{"compound": "CsCu₂S₄Ta", "space_group": "Ama2", "method": "r²SCAN+rVV10", "B_0 [GPa]": 27}
{"compound": "CdGeLi₂Se₄", "space_group": "Pmn2₁", "method": "r²SCAN+rVV10", "net magnetization [μB per atom]": 0.0}
{"compound": "Ge₆Pt₁₁", "space_group": "Amm2", "method": "DFT (r2SCAN)", "shear modulus G [GPa]": 36, "Young's modulus E [GPa]": 101}
{"compound": "Ag₃SbTe₄", "space_group": "C2/m", "system": "(421̄) surface", "method": "r²SCAN+rVV10", "surface formation energy [J/m²]": 0.5}
{"compound": "GaIr₂Nb", "space_group": "P4/nmm", "method": "DFT (r2SCAN)", "net magnetization [μB per atom]": 0.0}
{"compound": "BeS₅Zn₄", "space_group": "I4̄m2", "method": "DFT (r2SCAN)", "ρ_calc [g/cm3]": 3.87, "energy relative to the most stable decomposition products [meV per atom]": 22, "cohesive energy (E_coh) [eV/atom]": 3.45}
{"compound": "La₄N₄OY", "space_group": "C2/m", "method": "DFT (PBEsol)", "ΔH_f [eV/atom]": -1.8}
{"compound": "O₉S₃", "space_group": "R3m", "method": "DFT (r2SCAN)", "ΔH_f [eV/atom]": -1.1, "experiment": "SO3 (β, P21/c): formation enthalpy = -454.5 kJ/mol (298 K)"}
{"compound": "BaPb₂S₃", "space_group": "Immm", "system": "(110) surface", "method": "r²SCAN+rVV10", "surface formation energy [J/m²]": 0.5}
{"compound": "sulvanite-type Cu₃S₄Ta", "method": "the study of doping limits (r²SCAN, against HSE06's band edges)", "p-type pinning energy relative to the VBM [eV]": -0.24, "n-type Fermi-level pinning position below the conduction band edge [eV]": 0.94}
{"compound": "Bi2HgO4", "space_group": "C2/m", "method": "hybrid DFT (HSE06)", "theoretical direct band gap [eV]": 3.55, "theoretical E_g^SOC [eV]": 3.21}
{"compound": "Al₂BeMgN₆Si₂", "space_group": "P1", "method": "DFT (r2SCAN)", "B_0 [GPa]": 204}
{"compound": "Ga₃GeMgN₅", "space_group": "Cmc2₁", "method": "hybrid DFT (HSE06)", "theoretical E_g [eV]": 2.8}
{"compound": "Zr3Ti2ZnSb3", "space_group": "P63/mcm", "method": "r²SCAN+rVV10", "theoretical E_g [eV]": 0.0}
{"compound": "Mg₃P₈PtSi₄", "space_group": "P4̄", "method": "DFT (r2SCAN)", "net magnetization [μB per atom]": 0.0}
{"compound": "As₃Cs₅O₁₀", "space_group": "P4₁2₁2", "method": "r²SCAN+rVV10", "ΔH_f [eV/atom]": -1.8}